Calculated properties

With r²SCAN, we obtain for V_As near the Al2O3/GaAs(001) interface (Ga-terminated GaAs) (IF 1, upper cation-terminated (001) GaAs face against Al2O3, depth 7.6 Å in GaAs, NN: 4 Ga) (remark: one site in one model; a metastable level in HSE06; the same calculation in HSE06 missed its lab check) an energy of the +1/0 transition level relative to the valence-band edge of GaAs of 0.46 eV and an energy of the 0/-1 transition level relative to the valence-band edge of GaAs of 0.41 eV.